Simulation summary

Calculations on In-site Ga complexed with In-site Mg (Ga_In–Mg_In) in bixbyite diindium trioxide (Ia-3, no. 206) (charge 0, spin 1/2, on the In site with 6 O at a mean 2.18 Å and the In site with 6 O at a mean 2.19 Å, about C1 symmetry, nucleus: In with 6 O at 2.13 to 2.29 Å, 4.7 Å from the atom with the most spin) with HSE06 (remark: a lower, rearranged state exists; the isotropic part lacks core polarization) yield a principal ¹¹⁵In hyperfine value (smallest in size) of -57.8 MHz, a principal ¹¹⁵In hyperfine value (middle in size) of -65.2 MHz and a principal ¹¹⁵In hyperfine value (largest in size) of -65.7 MHz.